Compound  Symmetry  Case  Method  Result
3R-MoS<sub>2</sub>  #160  ε_[11-20] = +3%, uniaxial  HSE06+D3(BJ)  theoretical energy band gap 1.26 eV
Zr3Ga5  Pmmm  -  BLYP  volume 19.4 Å³/atom